At the Stillinger-Weber (force field) level, CdHgZn2Se4 (space group P-42m) shows a Hill shear modulus of 25.66 GPa, a Young's modulus (Voigt–Reuss–Hill average) of 67.20 GPa, an elastic modulus C11 of 88.65 GPa, an elastic modulus C12 of 49.56 GPa, an elastic modulus C13 of 42.61 GPa and an elastic modulus C33 of 83.19 GPa.
At the PET-OMat-S (machine-learned potential) level, VPt2Ag (space group P4/mmm) shows a Hill shear modulus of 68.71 GPa, a Young's modulus (Voigt–Reuss–Hill average) of 181.4 GPa, an elastic modulus C11 of 299.4 GPa, an elastic modulus C12 of 84.60 GPa, an elastic modulus C13 of 126.7 GPa and an elastic modulus C33 of 240.0 GPa.
According to PET-OMAD-S (machine-learned potential), Nb4As3P (space group C2) has a Hill shear modulus of 79.16 GPa, a Young's modulus (Voigt–Reuss–Hill average) of 204.1 GPa, a highest Γ-point phonon frequency of the simulation cell of 338.6 cm-1, an energy of mixing ΔE_mix (reference states: NbAs and NbP, both in space group I41md) of 8.893 meV per atom, a Poisson's ratio (Voigt–Reuss–Hill average) of 0.289 and a longitudinal wave speed cL in a polycrystal of 5.866 km s⁻¹.
According to PET-OMat-S (machine-learned potential), TaTi3C2N2 (space group P-6m2) has a Hill shear modulus of 120.0 GPa, a Young's modulus (Voigt–Reuss–Hill average) of 309.3 GPa, an elastic modulus C11 of 468.0 GPa, an elastic modulus C12 of 155.1 GPa, an elastic modulus C13 of 120.6 GPa and an elastic modulus C33 of 471.4 GPa.
At the PET-OMAD-S (machine-learned potential) level, Zn5SeTe4 (space group I-4) shows a Hill shear modulus of 23.36 GPa, a Young's modulus (Voigt–Reuss–Hill average) of 60.69 GPa, an elastic modulus C11 of 76.30 GPa, an elastic modulus C12 of 34.17 GPa, an elastic modulus C13 of 40.51 GPa and an elastic modulus C33 of 69.86 GPa.
At the PET-OMat-S (machine-learned potential) level, Lu2N (space group R-3m) shows a Hill shear modulus of 40.91 GPa, a Young's modulus (Voigt–Reuss–Hill average) of 105.2 GPa, an elastic modulus C11 of 179.6 GPa, an elastic modulus C12 of 45.62 GPa, an elastic modulus C13 of 27.76 GPa and an elastic modulus C33 of 174.8 GPa.
According to PET-OMat-S+D3(BJ) (machine-learned potential), CuAl3P2Se2 (space group P-4m2) has a Hill shear modulus of 36.90 GPa, a Young's modulus (Voigt–Reuss–Hill average) of 95.94 GPa, an elastic modulus C11 of 140.7 GPa, an elastic modulus C12 of 37.25 GPa, an elastic modulus C13 of 63.02 GPa and an elastic modulus C33 of 111.5 GPa.
At the r²SCAN level, Sr2OTe (space group P4/nmm) shows a Hill shear modulus of 18.61 GPa, a Young's modulus (Voigt–Reuss–Hill average) of 49.35 GPa, an elastic modulus C11 of 72.80 GPa, an elastic modulus C12 of 65.67 GPa and an elastic modulus C13 of 15.87 GPa.
According to MACE-MPA-0 (machine-learned potential), Cu2CdSiS3Se (space group Cm) has a Hill shear modulus of 24.29 GPa, a Young's modulus (Voigt–Reuss–Hill average) of 64.79 GPa, a Poisson's ratio (Voigt–Reuss–Hill average) of 0.334, a longitudinal wave speed cL in a polycrystal of 4.663 km s⁻¹, a S-wave velocity of the polycrystalline material of 2.328 km s⁻¹ and a Debye temperature ΘD from the average sound velocity of 284.1 K.
According to PET-OMAD-S (machine-learned potential), AgCuAl6 (space group Cmmm) has a Hill shear modulus of 32.82 GPa, a Young's modulus (Voigt–Reuss–Hill average) of 87.17 GPa, a Poisson's ratio (Voigt–Reuss–Hill average) of 0.328, a longitudinal wave speed cL in a polycrystal of 5.341 km s⁻¹, a S-wave velocity of the polycrystalline material of 2.702 km s⁻¹ and a Debye temperature ΘD from the average sound velocity of 362.6 K.
According to optPBE-vdW, Cu2B2SSe3 (space group C2) has a Hill shear modulus of 47.68 GPa, a Young's modulus (Voigt–Reuss–Hill average) of 121.4 GPa, a Poisson's ratio (Voigt–Reuss–Hill average) of 0.274, a longitudinal wave speed cL in a polycrystal of 5.445 km s⁻¹, a S-wave velocity of the polycrystalline material of 3.040 km s⁻¹ and a Debye temperature ΘD from the average sound velocity of 393.4 K.
At the PET-OMat-S (machine-learned potential) level, Ti3Cu2Al (space group P4/mmm) shows a Hill shear modulus of 43.23 GPa, a Young's modulus (Voigt–Reuss–Hill average) of 115.5 GPa, an elastic modulus C11 of 140.1 GPa, an elastic modulus C12 of 102.1 GPa, an elastic modulus C13 of 103.5 GPa and an elastic modulus C33 of 155.3 GPa.